When BaInBi in P3m1 is calculated with DFT-HSE06, the calculated VBM–CBM gap is 0.6 eV. When FeHfSi in P-62m, #189 is calculated with DFT-r2SCAN, the calculated VBM–CBM gap is 0.0 eV. When Si2O3Se in Ima2, #46 is calculated with DFT-HSE06, the calculated VBM–CBM gap is 5.2 eV. When Ta5N3 in P321, #150 is calculated with DFT-r2SCAN, the calculated VBM–CBM gap is 0.0 eV. We ran DFT-HSE06 on TiLi2F6 in P-31c, #163 and found that its calculated VBM–CBM gap is 7.1 eV. When TcSrO3 in Cmc21, #36 is calculated with DFT-HSE06, the calculated VBM–CBM gap is 2.7 eV. We ran DFT-HSE06 on CoEr6Br10 in P-1, #2 (remark: 4f levels left out) and found that its calculated VBM–CBM gap is 0.6 eV. When SnAlIn2Ba in I4mm, #107 is calculated with DFT-r2SCAN, the calculated VBM–CBM gap is 0.0 eV.